We ran PBEsol on r2SCAN+rVV10 geometries on a short-circuited W(110)/Hf0.5Zr0.5O2(001)/W(110) capacitor with a polar Pca2_1 film (8 cation planes thick, ordered alloy, bcc W strained to fit the film, abrupt single-domain model, polarization counted from cubic fluorite, with Ta in place of the metal of the electrode's first plane at its top interface, at the bottom electrode) (remark: the same calculation in r2SCAN+rVV10 missed its lab check; includes any change in the interface's bonding) and found that its change in the interfacial barrier E_C − E_F on ferroelectric switching (P away from minus toward the electrode) is -0.49 eV.
When the Pt(111)/w-AlN(0001)/Pt(111) capacitor in short circuit (8 cation planes thick, fcc Pt strained to fit the film, abrupt single-domain model, with 1/3 N removed for each outermost cation at its top interface, at the bottom electrode) is calculated with RPBE on r2SCAN+rVV10 geometries (remark: the same calculation in r2SCAN+rVV10 missed its lab check; an electrode reconstructed; includes any change in the interface's bonding), the change in the interfacial barrier E_C − E_F on ferroelectric switching (P away from minus toward the electrode) is 0.00 eV.
We ran PBEsol with a finer k-mesh on r2SCAN+rVV10 geometries on the short-circuited VN(111)/Pca2_1-HfO2(001)/VN(111) heterostructure with each electrode terminated by its N plane (single-domain slab with 8 cation planes, rock-salt-structured VN strained to match it, abrupt contacts, P = 0 for cubic fluorite) (remark: the same calculation in r2SCAN+rVV10 missed its lab check; an electrode reconstructed; includes any change in the interface's bonding) and found that its change in the interfacial barrier E_C − E_F on ferroelectric switching (P away from minus toward the electrode) is -1.93 eV.
We ran TASK on r2SCAN+rVV10 geometries on the Mo(110)/w-Al0.67Sc0.33N(0001)/Mo(110) capacitor in short circuit (8 cation planes thick, ordered alloy with zigzag chains of the rarer cation, bcc Mo strained to fit the film, single domain, with 1/3 F added for each outermost cation at its top interface, at the top electrode) (remark: the same calculation in r2SCAN+rVV10 missed its lab check; an interface reacted; includes any change in the interface's bonding) and found that its change in the interfacial barrier E_C − E_F on ferroelectric switching (P away from minus toward the electrode) is -0.31 eV.
We ran PBEsol with a finer k-mesh on r2SCAN+rVV10 geometries on a shorted capacitor of wurtzite Al0.67Sc0.33N (0001) on Al(111) and under Ru(0001) (8 cation planes thick, ordered alloy with zigzag chains of the rarer cation, fcc Al and hcp Ru strained to fit the film, abrupt single-domain model, at the top electrode) (remark: the same calculation in r2SCAN+rVV10 missed its lab check; an electrode reconstructed; includes any change in the interface's bonding) and found that its change in the interfacial barrier E_C − E_F on ferroelectric switching (P away from minus toward the electrode) is -0.47 eV.
When a wurtzite-structured ZnO(0001) thin film with zirconium (0001) top and bottom electrodes shorted together (8 cation layers, hexagonal close-packed Zr strained to fit the film, single ferroelectric domain) is calculated with RPBE on r2SCAN+rVV10 geometries (remark: the same calculation in r2SCAN+rVV10 missed its lab check; an interface reacted; sensitive to the k-mesh; a band edge is near the Fermi level in r2SCAN+rVV10, so carriers may spill into the film; includes any change in the interface's bonding), the change in the interfacial barrier E_C − E_F on ferroelectric switching (P away from minus toward the electrode) is 0.07 eV.
When the short-circuited TiN(111)/Pca2_1-ZrO2(001)/TiN(111) heterostructure with each electrode terminated by its Ti plane (8 cation planes thick, rock-salt TiN strained to fit the film, abrupt single-domain model, polarization counted from cubic fluorite, with 1/2 O added for each outermost cation at its top interface, at the bottom electrode) is calculated with TASK on r2SCAN+rVV10 geometries (remark: the same calculation in r2SCAN+rVV10 missed its lab check; a band edge is near the Fermi level in r2SCAN+rVV10, so carriers may spill into the film; electrons in the film probably pin an interface's barrier; includes any change in the interface's bonding), the change in the interfacial barrier E_C − E_F on ferroelectric switching (P away from minus toward the electrode) is 0.96 eV.
When a short-circuited Cu(110)/Hf0.5Zr0.5O2(001)/Cu(110) capacitor with a polar Pca2_1 film (8 cation planes in the ordered alloy film, lattice mismatch taken up by straining the fcc copper, sharp-interface monodomain model, polarization relative to the cubic fluorite parent) is calculated with RPBE on r2SCAN+rVV10 geometries (remark: the same calculation in r2SCAN+rVV10 missed its lab check; includes any change in the interface's bonding), the change in the interfacial barrier E_C − E_F on ferroelectric switching (P away from minus toward the electrode) is -0.45 eV.
When the short-circuited TiN(111)/Pca2_1-Hf0.5Zr0.5O2(001)/TiN(111) heterostructure with each electrode terminated by its N plane (8 cation planes thick, ordered alloy, rock-salt TiN strained to fit the film, abrupt single-domain model, polarization counted from cubic fluorite, with 1/2 H added for each outermost cation at its top interface, at the bottom electrode) is calculated with r2SCAN+rVV10 (remark: this method missed its lab check; an electrode reconstructed; includes any change in the interface's bonding), the change in the interfacial barrier E_C − E_F on ferroelectric switching (P away from minus toward the electrode) is -1.66 eV and the effective interfacial screening length is -0.096 Å.
We ran r2SCAN+rVV10 on the short-circuited RhAl(001)/wz-Ga0.67Sc0.33N(0001)/RhAl(001) heterostructure with each electrode terminated by its Rh plane (8 cation monolayers, alloy ordered with zigzag chains of the minor cation, misfit taken up by straining the CsCl-type RhAl, atomically abrupt interfaces, no domain walls) (remark: this method missed its lab check; includes any change in the interface's bonding) and found that its change in the interfacial barrier E_C − E_F on ferroelectric switching (P away from minus toward the electrode) is 0.50 eV and its effective interfacial screening length is 0.020 Å.
We ran r2SCAN+rVV10 on a PbZr0.5Ti0.5O3(001) thin-film capacitor (polar tetragonal P4mm phase) with TiN(001) electrodes at zero bias (short circuit) (16 cation planes thick, ending in (Zr,Ti)O2 below and PbO above, ordered alloy, rock-salt TiN strained to fit the film, abrupt single-domain model, at the bottom electrode) (remark: this method missed its lab check; the electrode is strained by up to 5.5%; sensitive to spin; carriers spilled into the film in r2SCAN+rVV10, so barriers and fields reflect a pinned band edge, not the interface; electrons in the film probably pin an interface's barrier; includes any change in the interface's bonding) and found that its change in the interfacial barrier E_C − E_F on ferroelectric switching (P away from minus toward the electrode) is 0.61 eV.
We ran PBEsol with a finer k-mesh on r2SCAN+rVV10 geometries on the short-circuited TiN(111)/wz-Al0.67Sc0.33N(0001)/TiN(111) heterostructure with each electrode terminated by its Ti plane (8 cation planes thick, ordered alloy with zigzag chains of the rarer cation, rock-salt TiN strained to fit the film, single domain, with Al in place of the metal of the electrode's first plane at its top interface, at the bottom electrode) (remark: the same calculation in r2SCAN+rVV10 missed its lab check; the electrode is strained by up to 5.6%; an interface reacted; includes any change in the interface's bonding) and found that its change in the interfacial barrier E_C − E_F on ferroelectric switching (P away from minus toward the electrode) is -0.96 eV.
When a shorted capacitor of wurtzite Al0.67Sc0.33N (0001) between Pt(111) electrodes (8 cation planes thick, ordered alloy with zigzag chains of the rarer cation, fcc Pt strained to fit the film, abrupt single-domain model, with Nb in place of the metal of the electrode's first plane at its top interface, at the bottom electrode) is calculated with TASK on r2SCAN+rVV10 geometries (remark: the same calculation in r2SCAN+rVV10 missed its lab check; an electrode reconstructed; includes any change in the interface's bonding), the change in the interfacial barrier E_C − E_F on ferroelectric switching (P away from minus toward the electrode) is -0.45 eV.
We ran PBEsol on r2SCAN+rVV10 geometries on a slab of Pca2_1 Hf0.5Zr0.5O2(111) in contact on both sides with the (111) surface of short-circuited iridium electrodes (6 cation planes thick, ordered alloy, fcc Ir strained to fit the film, abrupt single-domain model, polarization counted from cubic fluorite, with 1 O removed for each outermost cation at its top interface, at the top electrode) (remark: the same calculation in r2SCAN+rVV10 missed its lab check; includes any change in the interface's bonding) and found that its change in the interfacial barrier E_C − E_F on ferroelectric switching (P away from minus toward the electrode) is 0.25 eV.
We ran spin-polarized r2SCAN+rVV10 on geometries relaxed without spin on a short-circuited Cr(110)/HfO2(001)/Cr(110) capacitor with a polar Pca2_1 film (film thickness 8 cation planes, BCC Cr electrodes strained to the film, sharp interfaces, single domain, cubic fluorite reference for P) (remark: the same calculation in r2SCAN+rVV10 missed its lab check; the electrode is strained by up to 5.4%; sensitive to spin; includes any change in the interface's bonding) and found that its change in the interfacial barrier E_C − E_F on ferroelectric switching (P away from minus toward the electrode) is -0.09 eV.
We ran r2SCAN+rVV10 on the Au(111)/w-Ga0.67Sc0.33N(0001)/Au(111) capacitor in short circuit (thickness 8 cation planes, cation-ordered alloy (zigzag chains of the less abundant cation), fcc-Au strained in plane to the ferroelectric, atomically sharp interfaces, monodomain) (remark: this method missed its lab check; includes any change in the interface's bonding) and found that its change in the interfacial barrier E_C − E_F on ferroelectric switching (P away from minus toward the electrode) is 0.55 eV and its effective interfacial screening length is 0.022 Å.
We ran TASK on r2SCAN+rVV10 geometries on a shorted MIM structure with rhodium-terminated RhAl(001) plates and a (001)-oriented P4mm PbZr0.5Ti0.5O3 insulator (16 cation planes thick, ending in (Zr,Ti)O2 below and PbO above, ordered alloy, CsCl-type RhAl strained to fit the film, abrupt single-domain model, at the top electrode) (remark: the same calculation in r2SCAN+rVV10 missed its lab check; the electrode is strained by up to 5.2%; a band edge is near the Fermi level in r2SCAN+rVV10, so carriers may spill into the film; includes any change in the interface's bonding) and found that its change in the interfacial barrier E_C − E_F on ferroelectric switching (P away from minus toward the electrode) is 0.60 eV.
When a short-circuited Mo(110)/ZrO2(001)/Mo(110) capacitor with a polar Pca2_1 film (8 cation planes thick, bcc Mo strained to fit the film, abrupt single-domain model, polarization counted from cubic fluorite, with 1/2 O removed and 1/2 F added for each outermost cation at its top interface, at the bottom electrode) is calculated with PBEsol on r2SCAN+rVV10 geometries (remark: the same calculation in r2SCAN+rVV10 missed its lab check; includes any change in the interface's bonding), the change in the interfacial barrier E_C − E_F on ferroelectric switching (P away from minus toward the electrode) is 0.02 eV.
We ran LDA on r2SCAN+rVV10 geometries on a slab of Pca2_1 Hf0.5Zr0.5O2(111) in contact on both sides with the (111) surface of short-circuited rhodium electrodes (6 cation planes thick, ordered alloy, fcc Rh strained to fit the film, abrupt single-domain model, polarization counted from cubic fluorite, with 1/2 O removed and 1/2 N added for each outermost cation at its top interface, at the bottom electrode) (remark: the same calculation in r2SCAN+rVV10 missed its lab check; includes any change in the interface's bonding) and found that its change in the interfacial barrier E_C − E_F on ferroelectric switching (P away from minus toward the electrode) is -0.16 eV.
When a short-circuited RuAl(110)/Hf0.5Zr0.5O2(001)/RuAl(110) capacitor with a ferroelectric Pca2_1 film (8 cation planes thick, ordered alloy, CsCl-type RuAl strained to fit the film, abrupt single-domain model, polarization counted from cubic fluorite, with 1 O added for each outermost cation at its top interface, at the top electrode) is calculated with RPBE on r2SCAN+rVV10 geometries (remark: the same calculation in r2SCAN+rVV10 missed its lab check; an electrode reconstructed; includes any change in the interface's bonding), the change in the interfacial barrier E_C − E_F on ferroelectric switching (P away from minus toward the electrode) is 0.11 eV.
When a shorted capacitor of polar (Pca21) Hf0.5Zr0.5O2 (001) between Mo(110) electrodes (8 cation planes thick, ordered alloy, bcc Mo strained to fit the film, abrupt single-domain model, polarization counted from cubic fluorite) is calculated with PBEsol on r2SCAN+rVV10 geometries (remark: the same calculation in r2SCAN+rVV10 missed its lab check; includes any change in the interface's bonding), the change in the interfacial barrier E_C − E_F on ferroelectric switching (P away from minus toward the electrode) is 0.07 eV.
When the short-circuited ZrN(111)/wz-ZnO(0001)/ZrN(111) heterostructure with each electrode terminated by its Zr plane (thickness 8 cation planes, NaCl-type ZrN strained to the film, monodomain) is calculated with r2SCAN+rVV10 (remark: this method missed its lab check; an interface reacted; sensitive to the k-mesh; a band edge is near the Fermi level in r2SCAN+rVV10, so carriers may spill into the film; includes any change in the interface's bonding), the change in the interfacial barrier E_C − E_F on ferroelectric switching (P away from minus toward the electrode) is 0.04 eV and the effective interfacial screening length is 0.002 Å.
We ran r2SCAN+rVV10 on a shorted capacitor of wurtzite Al0.67Sc0.33N (0001) between Ru(0001) electrodes (8 cation planes thick, ordered alloy with zigzag chains of the rarer cation, hcp Ru strained to fit the film, abrupt single-domain model, with 2/3 N added for each outermost cation at its top interface, at the bottom electrode) (remark: this method missed its lab check; includes any change in the interface's bonding) and found that its change in the interfacial barrier E_C − E_F on ferroelectric switching (P away from minus toward the electrode) is -0.18 eV and its effective interfacial screening length is -0.008 Å.
We ran PBEsol on r2SCAN+rVV10 geometries on a shorted capacitor of tetragonal (P4mm) PbZr0.5Ti0.5O3 (001) between Cr(001) electrodes (16 cation planes thick, ending in (Zr,Ti)O2 below and PbO above, ordered alloy, bcc Cr strained to fit the film, abrupt single-domain model, at the top electrode) (remark: the same calculation in r2SCAN+rVV10 missed its lab check; sensitive to spin; a band edge may be pinned at the Fermi level; carriers spilled into the film in r2SCAN+rVV10, so barriers and fields reflect a pinned band edge, not the interface; electrons in the film probably pin an interface's barrier; includes any change in the interface's bonding) and found that its change in the interfacial barrier E_C − E_F on ferroelectric switching (P away from minus toward the electrode) is -0.08 eV.